DFT results

Calculations on BiMgGaS4 [P4/nnc] with r2SCAN+rVV10 yield a V/N of 22.6 Å³/atom.
Calculations on YB2C4 [Cmmm] with DFT (r2SCAN) yield a V/N of 10.2 Å³/atom.
With r2SCAN+rVV10, we obtain for LiIn3GaP3TeS [C2] a V/N of 24.9 Å³/atom.
With DFT (r2SCAN), we obtain for Cu9Zn5 [R-3m] a V/N of 12.2 Å³/atom.
With DFT-PBEsol, we obtain for Zr2Nb2Zn [I4/mmm] a V/N of 18.6 Å³/atom.
With DFT (r2SCAN), we obtain for GaAl3As4 [P-43m] a V/N of 22.8 Å³/atom.
With DFT-PBEsol, we obtain for PrNi2AlSi2 [Cmmm] a V/N of 15.0 Å³/atom.
With vdW-DF3-opt2, we obtain for Pt5TeSe3 [P3m1] a V/N of 20.2 Å³/atom.